Calculated properties

B3Rh7Zn5 in Pmma | DFT-r2SCAN | plasma frequency 3.78 eV | rms Fermi velocity 4.80 ×10⁵ m/s | resistivity times mean free path 17.4 ×10⁻¹⁶ Ω m² | lowest plasma frequency 2.09 eV | highest plasma frequency 5.31 eV | resistivity times mean free path along best axis 8.57 ×10⁻¹⁶ Ω m²
CH3Cl in Cmc21 | r2SCAN+rVV10 | mean Bader charge (C) 0.06 e | mean Bader charge (H) 0.09 e | mean Bader charge (Cl) -0.32 e
NiSiZr4 in I422 | DFT-r2SCAN | interband ε2 (3 eV) 12 | interband ε2 (5 eV) 8.6
CsH3MgN2 in Pnma | DFT-r2SCAN | formation energy -0.57 eV per atom
AgGa5Te8 in P-42m | r2SCAN+rVV10 | hydrostatic bulk modulus 35.3 GPa
Nd2TbTe6Tl3 in C2/m | r2SCAN+rVV10 | hole mass (normal to the ab plane) 0.18 m_e | hole mass (along b) 0.25 m_e | hole mass (along a) 0.25 m_e
Br6CdLi2Pb in R3 | r2SCAN+rVV10 | mean Bader charge (Li) 0.91 e | mean Bader charge (Pb) 1.21 e | mean Bader charge (Cd) 1.10 e | mean Bader charge (Br) -0.69 e
Al9BaRu2 in P6/mmm | DFT-r2SCAN | nearest neighbours (Ru–Al) 2.36 Å | nearest neighbours (Ba–Al) 3.64 Å